DFT results

When Si2CN4 in Aea2 is calculated with r²SCAN (remark: without LO-TO splitting), the highest optical phonon frequency at Γ is 2336 1/cm. We ran HSE06 on cubic W5Cr3 in Im-3m, no. 229 and found that its bulk modulus B_0 is 311 GPa. When monoclinic ordered YTlTe1.5S0.5 in Cm, no. 8 is calculated with PBEsol, the m_h* (harmonic average over directions) is 0.387 m₀, the Voigt–Reuss–Hill shear modulus is 21.88 GPa, the Hill-averaged Young's modulus is 54.66 GPa, the highest Γ-point phonon frequency of the simulation cell is 226.9 1/cm, the mixing enthalpy with respect to R-3m YTlTe2 and R-3m YTlS2 is 11.79 meV per atom and the ν_VRH is 0.249. When unstrained BAs (zincblende, F-43m) is measured, the band gap is 1.82 eV. We ran HSE06 on wurtzite boron monoarsenide (uniaxially strained by -1.5% along [0001]) and found that its calculated energy band gap is 1.70 eV. When AgAlS2 (chalcopyrite, I-42d) at ambient pressure is measured, a = 5.7 Å (300 K) and the density is 3.94 g/cm³. We ran r²SCAN on chalcopyrite silver aluminum disulfide (0.5 GPa) and found that its lattice constant a is 5.719 Å, its lattice parameter c is 10.31 Å, its volumetric mass density is 3.918 g/cm3, its ⟨d_NN⟩ is 2.331 Å, its smallest first-neighbour distance of aluminum is 2.255 Å and its distance from aluminum to the furthest atom in its first coordination sphere is 2.255 Å. When trigonal Zr2HfS3Se3 in P3m1, no. 156 is calculated with r2SCAN+D3(BJ), the electron effective mass m* is 0.61 m₀. When Ag2WS4 in I-42m (+1% uniaxial strain along [100]) is calculated with TASK, the calculated direct gap E_g,dir is 1.994 eV. We ran HSE06 on tetragonal magnesium orthogermanate in I-42m, no. 121 and found that its Debye temperature from elastic wave velocities is 445.5 K. When orthorhombic cobalt digermanide in Cmce, no. 64 is calculated with mBEEF, the near-Fermi-level density of states (DOS, window half-width ≈ 0.4 eV) is 0.407 states/eV per atom. When tetragonal RuTi2Mg3 in P4/mmm, no. 123 is calculated with PET-OMat-S (machine-learned potential), the Voigt–Reuss–Hill shear modulus is 26.60 GPa, the Hill-averaged Young's modulus is 70.18 GPa, the C11 is 164.7 GPa, the C12 is 19.90 GPa, the C13 is 53.58 GPa and the C33 is 58.68 GPa. When Hf2ZrTiN4 in Pmm2 is calculated with SevenNet-0 (machine-learned potential), the minimum optical phonon frequency ω_min at the Γ point (imaginary modes negative) is -33.46 1/cm. When tetragonal SnRaLiNaSe4 in I-4, no. 82 (under uniaxial strain of +3.6% in the [001] direction, other dimensions fixed) is calculated with r²SCAN, the minimum optical phonon frequency ω_min at the Γ point (imaginary modes negative) is 56.02 1/cm, the one-third of the trace of the high-frequency dielectric tensor is 4.858, the polarization-averaged long-wavelength refractive index is 2.204 and the birefringence (n_e − n_o) is -0.002. When SrCaCu2Si2 in P4mm is calculated with r²SCAN, the basal-plane resistivity due to electron-phonon scattering at 300 K is 16.56 μΩ cm, the c-axis electron-phonon resistivity at 300 K is 140.6 μΩ cm, the λ is 0.356 and the electron mean free path (EMFP) at 300 K is 7.427 nm. When AuBiOTe in P4/nmm (on the lattice of AgBiOTe) is calculated with MACE-MPA-0 (machine-learned potential) (remark: without LO-TO splitting), the highest optical phonon frequency at Γ is 352 1/cm. We ran PBEsol on orthorhombic Re2TaTi in Pmmm, no. 47 and found that its E_form is -0.27 eV/atom. We ran r²SCAN on orthorhombic InMgLiO3 in Imm2, no. 44 and found that its cell volume per atom is 10.2 Å^3/atom.